We ran r²SCAN+SOC on Au₂CuAgIn₈ in I4/mmm and found that its N(E) within ~0.4 eV of EF is 0.317 states/eV per atom and its formation energy referenced to the P4/mmm phases of AuCuIn₄ and AuAgIn₄ is 0.938 meV/atom.